{"formula": "Ti3MoCN", "sg": "Imm2", "case": "uniaxially strained by +3% along [010], zero transverse strain", "xc": "r2SCAN", "DOS near EF (about ±0.2 eV) [states/eV per atom]": 0.431, "energy relative to the unstrained structure [meV/atom]": 12.39, "σ_uniaxial (tensile > 0) [GPa]": 9.927}
{"formula": "AgCuV2O4", "sg": "Cm", "xc": "PBE+U", "largest atomic spin magnetic moment [Bohr magnetons]": 1.910}
{"formula": "HfZr2WF12", "sg": "R-3m", "xc": "PBEsol", "DOS near EF (about ±0.4 eV) [states/eV per atom]": 0.565}
{"formula": "CaSrO4", "sg": "I422", "case": "uniaxially strained by +3% along [001], zero transverse strain", "xc": "vdW-DF2", "remark": "without LO-TO splitting", "maximum zone-center phonon frequency (no LO-TO splitting) [1/cm]": 722}
{"formula": "ZrTaW4N6", "sg": "P3m1", "case": "+1.5% biaxial strain parallel to (0001), zero out-of-plane strain", "xc": "PBEsol", "DOS near EF (about ±0.4 eV) [states/eV per atom]": 0.447, "mean in-plane stress (negative in compression) [GPa]": 11.79}
{"formula": "wurtzite CdSe", "sg": "P6_3mc", "experiment": "band gap 1.74 eV (300 K)", "xc": "MS2", "theoretical min. direct gap [eV]": 1.061}
{"formula": "W4Ag", "sg": "I4/mmm", "xc": "LDA", "DOS near EF (about ±0.2 eV) [states/eV per atom]": 0.892}
{"formula": "Hf3S5Se", "case": "two-dimensional (2D) nanosheet, biaxial strain ε∥ = -0.75%", "xc": "PET-OMAD-S+D3(BJ) (machine-learned potential)", "energy relative to the unstrained structure [meV/atom]": 1.137, "average in-plane stress (tensile positive) [N/m]": -0.664}
{"formula": "HfZrVN3", "sg": "I4mm", "xc": "MACE-MPA-0 (machine-learned potential)", "mean atomic volume [A^3/atom]": 11}
{"formula": "Li2ScYS4", "sg": "C2/m", "xc": "MACE-MPA-0 (machine-learned potential)", "formation energy [eV per atom]": -1.8}
{"formula": "WTi3O8", "sg": "C2/m", "case": "+2% biaxial strain parallel to (001), zero out-of-plane strain", "xc": "PBEsol", "remark": "doubtful", "energy relative to the unstrained structure [meV/atom]": 12.68, "mean in-plane stress (negative in compression) [GPa]": 9.882}
{"formula": "SnSi7C8", "sg": "P3m1", "xc": "PET-OMat-S+D3(BJ) (machine-learned potential)", "elastic stiffness c44 [GPa]": 129.3}